Al(C$_2$H$_5$)(CH$_3$) adsorbed on Al-terminated D023-ZrAl$_3$(110) by rev-vdW-DF2 (remark: some starts fell apart, so it may be short-lived) => shortest interfacial Al–Zr bond, adsorbate Al to surface Zr 2.98 Å, d$_{min}$(Al_ads-Al_surf) 3.02 Å, max. Al-C bond length (adsorbate) 2.01 Å, adsorbate C–C bond length 1.54 Å